DFT results

[r²SCAN] rhombohedral La₂CoMnO₆ (space group R3̄): unit cell dimension a = 5.520 Å, lattice parameter c = 13.19 Å, ρ = 6.980 g/cm^3, average nearest-neighbour interatomic distance = 2.024 Å, closest atom–atom distance = 1.905 Å
[r²SCAN] orthorhombic In₄GaAlAs₆ (space group C222), Sn_In (site 1 of 2), 1-in-8 replacement: unit cell dimension a = 5.990 Å, b lattice parameter = 17.98 Å, lattice parameter c = 5.982 Å, doped-site bond distance d_avg, averaged over the 4 nearest neighbours = 2.663 Å, relative change in volume per atom = 1.397 %
[r²SCAN] trigonal PdFeTe₂ (space group P3̄m1): unit cell dimension a = 4.245 Å, lattice parameter c = 5.519 Å, ρ = 8.048 g/cm^3, average nearest-neighbour interatomic distance = 2.773 Å, closest atom–atom distance = 2.759 Å
[r²SCAN+rVV10] W3SnS4Se4 (space group Pm): unit cell dimension a = 5.979 Å, b lattice parameter = 3.297 Å, lattice parameter c = 12.68 Å
[r²SCAN] tetragonal Ti₂WMn₃ (space group P4/mmm): unit cell dimension a = 2.972 Å, lattice parameter c = 8.956 Å
[HSE] rhombohedral KBa₂TlI₆ (space group R3): unit cell dimension a = 8.892 Å, lattice parameter c = 23.30 Å
[r²SCAN] NbIr3 (space group Pm-3m), Mg substituting for Ir, 4.17% Mg: unit cell dimension a = 3.906 Å, doped-site bond distance d_avg, averaged over the 12 nearest neighbours = 2.792 Å, relative change in volume per atom = 0.502 %
[r²SCAN] tetragonal BaAgSn₆ (space group P4/mmm): unit cell dimension a = 4.885 Å, lattice parameter c = 10.22 Å, ρ = 6.518 g/cm^3, average nearest-neighbour interatomic distance = 3.101 Å, average distance between Ba and its 16 nearest neighbours = 3.991 Å
[r²SCAN] hexagonal Y₃CuSiS₇ (space group P6₃), Sb_S (site 2 of 3), 1-in-14 replacement: unit cell dimension a = 9.911 Å, lattice parameter c = 5.858 Å, average distance from the dopant site to its nearest neighbor = 2.489 Å, relative change in volume per atom = 3.907 %
[r²SCAN] Au7Ag6 (space group R-3m), Cd substituting for Ag (16-fold site), 1 in 24: unit cell dimension a = 5.482 Å, lattice parameter c = 27.93 Å, doped-site bond distance d_avg, averaged over the 16 nearest neighbours = 3.243 Å, relative change in volume per atom = 0.292 %
[r²SCAN] orthorhombic W₂MoAl (space group Ama2), Nb_Mo, 1-in-8 replacement: unit cell dimension a = 4.993 Å, b lattice parameter = 7.017 Å, lattice parameter c = 7.018 Å, doped-site bond distance d_avg, averaged over the 14 nearest neighbours = 2.900 Å, relative change in volume per atom = 0.520 %
[r²SCAN] monoclinic Zn₃Se₂Te (space group Cc), As_Te, dopant: As, 16.7%: unit cell dimension a = 7.107 Å, b lattice parameter = 12.26 Å, lattice parameter c = 7.086 Å, doped-site bond distance d_avg, averaged over the 4 nearest neighbours = 2.400 Å, relative change in volume per atom = -1.444 %
[r²SCAN] rock-salt ZrC (space group Fm3̄m), Br_C, 1-in-16 replacement: unit cell dimension a = 4.766 Å, doped-site bond distance d_avg, averaged over the 6 nearest neighbours = 2.582 Å, relative change in volume per atom = 3.538 %
[HSE] tetragonal K₂MnI₅ (space group I4mm): unit cell dimension a = 8.542 Å, lattice parameter c = 9.756 Å, ρ = 3.581 g/cm^3, average nearest-neighbour interatomic distance = 3.002 Å, closest atom–atom distance = 2.710 Å
[HSE] trigonal Cs₂PtF₆ (space group P3̄m1): unit cell dimension a = 6.288 Å, lattice parameter c = 5.132 Å, ρ = 5.433 g/cm^3, average nearest-neighbour interatomic distance = 2.220 Å, closest atom–atom distance = 1.946 Å [experiment: a = 6.22, c = 5.01 Å (trigonal)]
[r²SCAN] orthorhombic HfSnO₄ (space group Pmn2₁), La_Hf, 1-in-4 replacement: unit cell dimension a = 3.289 Å, b lattice parameter = 9.806 Å, lattice parameter c = 4.829 Å, doped-site bond distance d_avg, averaged over the 6 nearest neighbours = 2.342 Å, relative change in volume per atom = 5.683 %
[r²SCAN] monoclinic MgZnSiO₄ (space group Cm): unit cell dimension a = 10.16 Å, b lattice parameter = 6.000 Å, lattice parameter c = 7.030 Å
[GGA-PBEsol] Ag2F5 (space group P-1), Hg substituting for Ag (site 3 of 4), 1 in 8: unit cell dimension a = 5.928 Å, b lattice parameter = 5.938 Å, lattice parameter c = 7.546 Å, doped-site bond distance d_avg, averaged over the 4 nearest neighbours = 2.117 Å, relative change in volume per atom = 1.229 %
[r²SCAN] Ir3PtGe4 (space group Pm), Al substituting for Ge (next to 4 Ir and 2 Pt), 1 in 16: unit cell dimension a = 5.578 Å, b lattice parameter = 3.582 Å, lattice parameter c = 6.306 Å, doped-site bond distance d_avg, averaged over the 6 nearest neighbours = 2.553 Å, relative change in volume per atom = -0.109 %
[r²SCAN] tetragonal ZrNbGa (space group P4/nmm): unit cell dimension a = 3.860 Å, lattice parameter c = 7.621 Å, ρ = 7.425 g/cm^3, average nearest-neighbour interatomic distance = 2.783 Å, closest atom–atom distance = 2.729 Å
[r²SCAN+D3(BJ)] monoclinic ZrTiS₄ (space group C2/m), As_S (next to 2 Ti and 1 Zr), 1-in-24 replacement: unit cell dimension a = 12.98 Å, b lattice parameter = 3.555 Å, lattice parameter c = 6.152 Å, doped-site bond distance d_avg, averaged over the 3 nearest neighbours = 2.603 Å, relative change in volume per atom = -0.855 %
[r²SCAN] cubic HfZrFe₄ (space group F4̄3m): unit cell dimension a = 7.052 Å
[r²SCAN+D3(BJ)] monoclinic Sn₂Pt₂S₅Se₃ (space group Pm): unit cell dimension a = 6.329 Å, b lattice parameter = 3.663 Å, lattice parameter c = 11.55 Å
[r²SCAN] tetragonal PdNiSn₄ (space group P4/mmm): unit cell dimension a = 4.480 Å, lattice parameter c = 6.429 Å, ρ = 8.236 g/cm^3, average nearest-neighbour interatomic distance = 2.734 Å, average distance between Ni and its 8 nearest neighbours = 2.722 Å
[r²SCAN] monoclinic Ba₃Ag₄Sn₂ (space group C2/m): unit cell dimension a = 12.60 Å, b lattice parameter = 4.877 Å, lattice parameter c = 9.575 Å, ρ = 6.202 g/cm^3, average nearest-neighbour interatomic distance = 3.043 Å, conventional-cell β = 100.4 degrees
[r²SCAN] tetragonal MgSc₂Zn (space group P4/mmm): unit cell dimension a = 3.395 Å, lattice parameter c = 7.275 Å
[HSE] monoclinic Mg₃Se₂Te (space group Cc): unit cell dimension a = 7.491 Å, b lattice parameter = 12.99 Å, lattice parameter c = 7.482 Å
[r²SCAN] 9R-BaRuO3 (space group R-3m), Hf substituting for Ru (site 1 of 2), 1 in 6: unit cell dimension a = 5.798 Å, lattice parameter c = 21.72 Å, doped-site bond distance d_avg, averaged over the 6 nearest neighbours = 2.078 Å, relative change in volume per atom = 2.407 %
[r²SCAN] tetragonal Sc₄HfNi₅ (space group P4/mmm): unit cell dimension a = 3.143 Å, lattice parameter c = 15.89 Å, ρ = 6.895 g/cm^3, average nearest-neighbour interatomic distance = 2.710 Å, closest atom–atom distance = 2.671 Å
[r²SCAN] rhombohedral Ga₅Al₂As₆Sb (space group R3m): unit cell dimension a = 4.060 Å, lattice parameter c = 69.68 Å
[r²SCAN] 3R beta-CuCNS (space group R3m), Co substituting for Cu, 25% Co: unit cell dimension a = 3.740 Å, lattice parameter c = 16.52 Å, average distance from the dopant site to its nearest neighbor = 1.888 Å, relative change in volume per atom = -1.574 %
[r²SCAN] Sc5Se4S (space group I4/m), Cl substituting for Se, 1 in 12: unit cell dimension a = 8.581 Å, lattice parameter c = 5.396 Å, doped-site bond distance d_avg, averaged over the 6 nearest neighbours = 2.879 Å, relative change in volume per atom = -0.200 %